Calculated properties

compound	symmetry	case	method	result
Y$_2$In$_2$GaN$_5$	R-3m, #166	-2.25% biaxial strain in the (10-10) plane	HSE06	lattice parameter a 3.364 angstrom; c-axis length 38.55 angstrom; density 7.382 g/cc; mean distance to the closest neighbouring atom 2.260 angstrom; shortest N nearest-neighbour distance 2.163 angstrom; longest N bond length in the first coordination shell 2.387 angstrom
Al$_3$P$_2$As	P3m1, #156	+0.75% uniaxial strain along [1-100]	r2SCAN	lattice parameter a 3.937 angstrom; c-axis length 9.583 angstrom; density 2.826 g/cc; mean distance to the closest neighbouring atom 2.383 angstrom; shortest Al nearest-neighbour distance 2.370 angstrom; longest Al bond length in the first coordination shell 2.453 angstrom
Al$_2$SSe$_2$	Imm2, #44	-	r2SCAN	lattice parameter a 3.831 angstrom; b lattice parameter 11.41 angstrom; c-axis length 5.577 angstrom; density 3.324 g/cc; mean distance to the closest neighbouring atom 2.282 angstrom; mean interatomic distance between selenium and its 3 nearest neighbouring atoms 2.431 angstrom
Ti$_4$ZnInN$_2$	P-6m2, #187	-	r2SCAN	lattice parameter a 3.043 angstrom; c-axis length 13.62 angstrom; density 6.077 g/cc; mean distance to the closest neighbouring atom 2.282 angstrom; shortest N nearest-neighbour distance 2.078 angstrom; longest N bond length in the first coordination shell 2.085 angstrom